First-principles data

Crystal; Space group; Functional; Remark; Highest optical phonon frequency at Γ [cm⁻¹]
CsBa2LuS4; Cmmm; r2SCAN+rVV10; without LO-TO splitting; 263